Sc2AlCo3 [R-3m] (on the lattice of Sc2FeCo3) was studied in PBEsol, where its DOS near E_F (about ±0.2 eV) equals 1.272 states/eV per atom, its G_VRH equals 64.09 GPa, its Young's modulus E in the Hill approximation equals 171.9 GPa, its elastic tensor component C11 equals 300.3 GPa, its elastic tensor component C12 equals 126.2 GPa and its elastic tensor component C13 equals 129.7 GPa.
Nb3Co2RuSi3 [P3m1] was studied in r2SCAN, where its DOS near E_F (about ±0.2 eV) equals 0.663 states/eV per atom.
Within v2-sregTM, YMn3Ni2 [P6/mmm] (remark: not the ground state) is found to have a DOS near E_F (about ±0.2 eV) of 0.965 states/eV per atom, a spin polarisation in the vicinity of the Fermi level of -1.18 % and a highest spin moment of any atom of 1.417 μ_B.
Within PBEsol, Rb3RhO4 [I4/mmm] (-3% uniaxial strain along [100]) is found to have a DOS near E_F (about ±0.2 eV) of 0.538 states/eV per atom, a spin polarisation in the vicinity of the Fermi level of 98.89 %, a highest spin moment of any atom of 0.902 μ_B, a strain energy E_s of 3.868 meV per atom and an axial stress under uniaxial loading (tensile positive) of -2.075 GPa.
Within HSE06+D3(BJ), TaS2 (tantalum(IV) sulfide) [R-3m] is found to have a DOS near E_F (about ±0.2 eV) of 0.384 states/eV per atom and an average electron speed at the Fermi level of 6.775 10⁵ m/s.
Hf2Se3 [C2/m] was studied in HSE12, where its DOS near E_F (about ±0.2 eV) equals 0.335 states/eV per atom.
Ni5LiP [P4/mmm] (+3% uniaxial strain along [110]) was studied in r²SCAN+rVV10, where its DOS near E_F (about ±0.2 eV) equals 0.842 states/eV per atom, its spin polarisation in the vicinity of the Fermi level equals -57.97 %, its highest spin moment of any atom equals 0.501 μ_B, its strain energy E_s equals 5.506 meV per atom and its axial stress under uniaxial loading (tensile positive) equals 5.135 GPa.
Within HSE06, monoclinic Pt3Si (-3% biaxial strain in the (100) plane, other dimensions held) is found to have a DOS near E_F (about ±0.2 eV) of 0.130 states/eV per atom, a strain energy E_s of 48.78 meV per atom and a mean in-plane stress (negative in compression) of -19.30 GPa.
Within PBEsol, Mn2Pd3Ni [C2/m] (-0.8% uniaxial strain along [010]) is found to have a DOS near E_F (about ±0.2 eV) of 0.727 states/eV per atom, a spin polarisation in the vicinity of the Fermi level of -14.06 %, a highest spin moment of any atom of 3.719 μ_B, a strain energy E_s of 0.354 meV per atom and an axial stress under uniaxial loading (tensile positive) of -0.947 GPa.
Within HSE06, Ta2W3 [I4/mmm] is found to have a DOS near E_F (about ±0.2 eV) of 0.463 states/eV per atom, a G_VRH of 100.2 GPa, a Young's modulus E in the Hill approximation of 268.2 GPa, an elastic tensor component C11 of 458.0 GPa, an elastic tensor component C12 of 190.7 GPa and an elastic tensor component C13 of 188.1 GPa. As measured, Ta0.4W0.6 (alloy, Im-3m) has a Young's modulus of 290 GPa (polycrystal, powder metallurgy, read from smoothed curve).
Ti4O5 [I4/m] (+2% biaxial strain in the (100) plane) was studied in PBEsol+U, where its DOS near E_F (about ±0.2 eV) equals 0.413 states/eV per atom.
V4TiC5 [R-3m] (-1% biaxial strain in the (0001) plane) was studied in r2SCAN, where its DOS near E_F (about ±0.2 eV) equals 0.404 states/eV per atom, its strain energy E_s equals 3.842 meV per atom and its mean in-plane stress (negative in compression) equals -6.901 GPa.
Within r²SCAN-L, ordered Y2Se0.5Te2.5 [C2/m] is found to have a DOS near E_F (about ±0.2 eV) of 0.147 states/eV per atom.
Mo3Pt2Cu3 [R32] was studied in optB88-vdW, where its DOS near E_F (about ±0.2 eV) equals 0.563 states/eV per atom.
Within LDA, Ti8Ir [I4/mmm] (at 12 GPa) is found to have a DOS near E_F (about ±0.2 eV) of 1.638 states/eV per atom.
C54 titanium digermanide [Fddd] (+1% biaxial strain in the (010) plane, other dimensions held) was studied in HSE06, where its DOS near E_F (about ±0.2 eV) equals 0.281 states/eV per atom, its strain energy E_s equals 3.586 meV per atom and its mean in-plane stress (negative in compression) equals 3.654 GPa.
Within LDA, Hf2TiSSe5 [P3m1] is found to have a DOS near E_F (about ±0.2 eV) of 0.122 states/eV per atom.
Within r2SCAN, VCu8 [I4/mmm] (remark: not the ground state) is found to have a DOS near E_F (about ±0.2 eV) of 0.473 states/eV per atom, a spin polarisation in the vicinity of the Fermi level of 21.22 % and a highest spin moment of any atom of 2.124 μ_B.
TiIr2Ga [I4/mmm] was studied in HSE06, where its DOS near E_F (about ±0.2 eV) equals 0.193 states/eV per atom and its average electron speed at the Fermi level equals 9.178 10⁵ m/s.
Ti2Zr2O [P4/mmm] (-1.6% biaxial strain in the (110) plane) was studied in LAK, where its DOS near E_F (about ±0.2 eV) equals 0.997 states/eV per atom, its strain energy E_s equals 8.067 meV per atom and its mean in-plane stress (negative in compression) equals -4.369 GPa.
Within PBEsol+SOC, WCu2Zn [P4/mmm] is found to have a DOS near E_F (about ±0.2 eV) of 0.341 states/eV per atom.
Fe7Al [I4/mmm] (+3.6% biaxial strain in the (001) plane) was studied in PBEsol, where its DOS near E_F (about ±0.2 eV) equals 1.024 states/eV per atom, its spin polarisation in the vicinity of the Fermi level equals -3.24 %, its highest spin moment of any atom equals 2.263 μ_B, its MAE (positive for easy axis) equals -0.054 meV per atom, its magnetocrystalline anisotropy energy density (positive for an easy axis) equals -0.761 MJ/m³ and its orbital moment m_orb of the most strongly magnetic element equals 0.051 μ_B.
Within WC, Au2CuSb4 [R-3m] is found to have a DOS near E_F (about ±0.2 eV) of 0.432 states/eV per atom.
Within PBEsol, PtCoCu2Al6 [P3m1] is found to have a DOS near E_F (about ±0.2 eV) of 0.238 states/eV per atom.